Simulation summary

When cobalt on the gallium site (site 2 of 3) in As₂Ga₃In₃N₄ [#156] (site fraction 1/9) is calculated with r²SCAN, the energy of substitution is 1.1 eV.
When molybdenum on the silicon site in Zr₂Si (zirconium silicide) [#140] (site fraction 1/8) is calculated with r²SCAN-L (remark: doubtful: it includes the strain energy of another functional's geometry), the energy of substitution is 3.1 eV.
We ran r²SCAN on antimony on the bismuth site in Zr₂BiAs (zirconium bismuth arsenide) [#194] (site fraction 1/8) and found that its energy of substitution is -0.7 eV.
When arsenic on the magnesium site in MgO₃Si post-perovskite (site fraction 1/6) is calculated with MACE-MPA-0 (machine-learned potential), the energy of substitution is 5.8 eV.
When bismuth on the tellurium site (3-fold site) in BaYAgTe₃ (barium yttrium silver telluride) [#63] (site fraction 1/18) is calculated with r²SCAN (remark: doubtful), the energy of substitution is 2.4 eV.
When hydrogen on the oxygen site (site 1 of 4) in Sr₃Sn₂O₇ (strontium tin oxide) [#63] (site fraction 1/28) is calculated with r²SCAN, the energy of substitution is 5.0 eV.
When Li substituting for C in rhombohedral graphite (C) [R-3m] (1 in 50) is calculated with HSE06 (remark: doubtful: it includes the strain energy of another functional's geometry), the energy of substitution is 6.9 eV.
We ran PET-OMat-S (machine-learned potential) on P substituting for Se (next to 1 Cu) in CsLa2CuSe4 [Cmcm] (1 in 16) and found that its energy of substitution is 1.9 eV.
We ran r²SCAN+D3(BJ)-ATM on hafnium on the zirconium site in Sc-Zr-Sn compound Sc₃ZrSn₂ [#115] (site fraction 1/4) and found that its energy of substitution is 0.3 eV.
When Pb substituting for In (site 1 of 2) in In3Te4 [R-3m] (1 in 12) is calculated with PET-OMAD-S (machine-learned potential) (remark: doubtful: it includes the strain energy of another functional's geometry), the energy of substitution is 0.1 eV.
We ran TM on mercury on the gallium site in Hf-Co-Ni-Ga compound HfCoNiGa [#216] (site fraction 1/8) (remark: doubtful: it includes the strain energy of another functional's geometry) and found that its energy of substitution is 1.4 eV.
When hafnium on the cobalt site in Co₂ZrSi₂ (cobalt zirconium silicide) [#139] (site fraction 1/10) is calculated with HSE06, the energy of substitution is 2.4 eV.
When phosphorus on the tellurium site (site 3 of 3) in Sc₅SiTe₅ [#2] (site fraction 1/15) is calculated with r²SCAN, the energy of substitution is 0.2 eV.
We ran MACE-MPA-0 (machine-learned potential) on cadmium on the zinc site (site 2 of 3) in O₄SiZn₂-V (site fraction 1/8) and found that its energy of substitution is 0.9 eV.
We ran PBEsol on fluorine on the oxygen site (site 3 of 5) in weberite-type Gd₃O₇Ta [#20] (site fraction 1/28) and found that its energy of substitution is 0.2 eV.
We ran PET-MAD-S 1.6 (machine-learned potential) on germanium on the aluminum site in La-Al-Sn compound La₄AlSn₃ [#25] (site fraction 1/4) and found that its energy of substitution is -0.7 eV.